First-principles data

Formula & Theory & Valence band offset ΔEv (positive if lower in SrTiO3) [eV] & Conduction band offset ΔEc (positive if lower in SrTiO3) [eV] \\
\hline
film of BaCl2 (001) [Pnma] on SrTiO3 (100) [Pm-3m] & r²SCAN+rVV10 with HSE06 band edges & -0.37 & 2.55 \\